Simulation summary

r²SCAN gives Pt6Cu5Sn in Immm, No. 71 a (ρλ)_max (worst transport axis) of 12.8 ×10⁻¹⁶ Ω m².
r²SCAN+rVV10 gives Rb2VBrCl6 in C2, No. 5 an average volume per atom of 27.9 Å³ per atom.
r²SCAN predicts that La2PuN4 in Pbam has a Pu 5f orbital occupancy per atom of 5.0, a band center ε_5f − E_VBM of occupied Pu states of -1.46 eV, a N 2p orbital occupancy per atom of 3.7 and a band center ε_2p − E_VBM of occupied N states of -2.26 eV.
r²SCAN+U predicts that Ag2CrO2 in P-3m1, No. 164 has a total magnetic moment per atom of 0.57 Bohr magnetons per atom.
r²SCAN+U shifted to the HSE06 gap predicts that LiAgMoCl6 in P-31c has a RI (long-wavelength limit) of 2.11, an electronic dielectric constant of 4.43, a refractive index at 589 nm of 2.26, a static electronic birefringence of 0.033, a 589 nm birefringence of 0.081 and a direct absorption onset at α = 1 μm⁻¹ of 1.36 eV.
r²SCAN+rVV10 gives Tb7FeI12 in R-3 an elastic tensor component C15 of -0.6 GPa.
r²SCAN predicts that YAgP2 in P4/nmm, No. 129 has a mean atoms-in-molecules (AIM) basin volume for Y of 14.5 Å³, a mean atoms-in-molecules (AIM) basin volume for Ag of 16.5 Å³ and a mean atoms-in-molecules (AIM) basin volume for P of 22.1 Å³.
r²SCAN predicts that GdCrOS2 in C2/m, No. 12 has a Néel point of 94 K, a mean-field transition temperature TMF of 163 K, a TCW of 13 K, a bandwidth of spin-wave excitations of 59 meV and a speed of the fastest magnons of 1.7 km s⁻¹.
r²SCAN+rVV10 gives Sr8AuN4 in R-3m, No. 166 an average volume per atom of 28.1 Å³ per atom.
r²SCAN gives V4SiC2As in P-6m2, No. 187 an absorptive part ε2 of the interband dielectric function averaged from 800 to 2500 nm of 37.
r²SCAN predicts that CaNiGe2 in Immm, No. 71 has a zz component of the Ni electric-field-gradient tensor in its principal axis system of -4.34 ×10²¹ V/m², a η of the EFG at Ni of 0.07, an absolute value of the nuclear quadrupole coupling constant of nickel of 17.0 MHz and a highest zero-field quadrupole resonance frequency of the Ni nuclei of 8.51 MHz.
r²SCAN gives MgAgAu2 in Fm-3m, No. 225 an Ag–Au nearest-neighbor distance of 2.83 Å and a Mg–Au nearest-neighbor distance of 2.83 Å.
r²SCAN gives BaSr4Ca2 in C2/m a mean atoms-in-molecules (AIM) basin volume for Ba of 52.4 Å³, a mean atoms-in-molecules (AIM) basin volume for Sr of 47.8 Å³ and a mean atoms-in-molecules (AIM) basin volume for Ca of 65.8 Å³.
r²SCAN gives the 119Sn Mössbauer resonance in Y3Au7Sn3 in P6_3/m, No. 176 a site-averaged isomer shift δIS (CaSnO3 or SnO2 reference) of 1.80 mm/s.
r²SCAN predicts that RbNaPbO3 in C2/c, No. 15 has a formation energy from the elements of -1.39 eV per atom.
r²SCAN predicts that MgVFe4 in F-43m has an average Mg Bader charge of 1.57 e, an average V Bader charge of 0.72 e and an average Fe Bader charge of -0.57 e.